With r2SCAN, we obtain for an O atom (bonded to 4 Zn; 3.23 Å from the defect) at an O vacancy (charge 0; the missing O was bonded to 4 Zn; nearest metals Zn at 1.5 Å, Zn at 1.8 Å, Zn at 1.9 Å, Zn at 3.2 Å and Zn at 3.3 Å) in amorphous multicomponent oxide with In, Ga and Zn cations in a mole ratio of 1:1:4 (remark: such values missed their lab check; a learned potential made the glass) a quadrupole coupling C_Q of ¹⁷O of -1.85 MHz and a field-gradient asymmetry η of 0.77.
With r²SCAN+rVV10 on rescaled PBEsol geometries, we obtain for the step edge parallel to [1-10] between (110) terraces of Mo (molybdenum) (space group Im-3m) (obtained from the unreconstructed stepped (9 9 -2) surface with single-layer steps and 14.1 Å terraces) (remark: such dipoles came out smaller than the few measured ones) a step dipole moment per period (positive if it lowers the work function) of 0.367 D.
Calculations on a vacancy of Te beside a vacancy of Te in the same plane in free-standing monolayer 2H-MoTe2 with rev-vdW-DF2 yield a most stable charge with Fermi level in mid gap of 0.00 e.
With r²SCAN+rVV10, we obtain for zincblende Al0.75Sc0.25N with 8.33% Ga cation substitution (zero stress, one Al32Sc12Ga4N48 special quasirandom structure (SQS)) (remark: not checked against measurements) an energy relative to the wurtzite phase of 93.9 meV per formula unit.
Calculations on the etch step (*Si)GeH3 → *SiH + GeH2(g) (GeH2 leaving; once the site has reacted with 2 H2) on Si0.5Ge0.5(100)-(2×1), with one H on each dimer atom (at the Ge that starts bonded to H at 1.53, H at 1.53, H at 1.54 and Si at 2.39 Å, whose 1.53 Å bond breaks, whose 2.39 Å bond breaks, 1.22 nm² cell) with HSE06-D3(BJ)//r²SCAN+rVV10 (remark: its k-points omit Γ, so the gap may be too wide; one random arrangement of the alloy) yield a calculated gap of the thin slab with its surface states (before the step) of 2.19 eV, a highest occupied level of the slab (before the step, relative to vacuum) of -5.31 eV and a lowest unoccupied level of the slab (before the step, relative to vacuum) of -3.12 eV.
With RPBE on r²SCAN+rVV10 geometries, we obtain for h-BN monolayer, free-standing, with a 21.8° tilt grain boundary of 5- and 7-membered rings with like-atom B-B bonds, and one Pb atom (remark: the same calculation in r2SCAN+rVV10 missed its lab check) a binding energy (at its deepest site, against the free atom, positive if bound) of 0.19 eV, an energy relative to the free atom (at the transition state for passing through) of 6.54 eV, an energy relative to an adatom on the pristine sheet (at its deepest site) of -0.17 eV and an energy relative to an adatom on the pristine sheet (at the transition state for passing through) of 6.56 eV.
Calculations on the step along [1-10] on the (110) surface of MoSi2 (C11b structure, unreconstructed, one layer high, from the vicinal (2 2 -1) surface with terraces 15.6 Å wide, second lowest-energy edge termination in PBEsol at midway chemical potentials, whose least coordinated atom is Si with 5 neighbours, stoichiometric, mean over the Mo atoms with 8 neighbours within 3.13 Å) with PBEsol yield an outward displacement from the bulk site (normal to the vicinal surface) of -0.09 Å, a mean change in its bond lengths from the bulk of -1.1 % and a centre of its occupied d states (relative to the Fermi level) of -2.37 eV.
Calculations on RuO4 adsorbed on a full inhibitor layer of (dimethylamino)dimethyl(octyl)silane (bound by SiMe2(nOct)(NMe2) → SiC12H28N* + ½ H2; 1.3 per nm²) on bare (111) face of copper (in-plane cell area 1.48 nm²) with rev-vdW-DF2//r²SCAN+rVV10 (remark: not checked against measurements) yield a molecular adsorption energy (negative if bound) of -2.89 eV.
Calculations on a Ga atom (with a share of the trapped electrons; neighbours O at 1.86, 1.87 and 2.01 Å; nearest metal Ga at 2.38 Å; 4.33 Å from the defect) at an O vacancy holding one H (charge -1; as H on metal; the missing O was bonded to 3 Ga; nearest metals Ga at 1.8 Å, Ga at 1.9 Å, Ga at 2.3 Å, Zn at 3.1 Å and Zn at 3.2 Å) in amorphous Ga-Zn oxide (Ga:Zn = 1:1) with r2SCAN (remark: such values missed their lab check; a learned potential made the glass; metals trap two of the electrons, and in HSE06 such forms are almost never as stable as charge +1; the sign means little, as η is near 1) yield a quadrupole coupling C_Q of ⁷¹Ga of 29.4 MHz and a field-gradient asymmetry η of 0.87.
Calculations on ε-dititanium nitride (space group P42/mnm) with r2SCAN (remark: not checked against measurements) yield a share of the Fermi surface area (open sheets) of 71 %, a share of the Fermi surface area (closed hole pockets) of 14 % and a share of the Fermi surface area (closed electron pockets) of 15 %.
Calculations on Ag self-diffusion along the Σ17 (410)[001] symmetric tilt grain boundary in fcc Ag with PBEsol (remark: the same calculation in r2SCAN missed its lab check; may depend on the cell's width) yield an activation energy in the easiest direction minus the bulk's of -1.45 eV.
With r²SCAN+rVV10, we obtain for a freestanding (001)-oriented Hf0.5Zr0.5O2 thin film 6 cation layers thick, cut from the ferroelectric orthorhombic Pca2_1 phase (polar axis c, Hf and Zr in alternate planes, with 2 × (O replaced by NH) on each face per 26 Å² cell, faces named by its polarization as cut) (remark: not checked against measurements; the film left that phase as it relaxed, and what it became depends on the search; sensitive to the arrangement of H) a vacuum level at the polarization's positive face minus that at its negative face of 0.00 eV.